At the optPBE-vdW level, MgCdZnTe3 in Imm2 shows a volume per atom of 33.7 Å3/atom.
At the DFT (r2SCAN) level, AuTaF6 in P42/mcm shows a formation enthalpy of -2.70 eV per atom.
At the MVS level, MgCdZn4Se4STe in P1 shows an electron effective mass of 0.20 m_0.
According to DFT (r2SCAN), IrSbAs in P21/c has a volume per atom of 19.9 Å3/atom.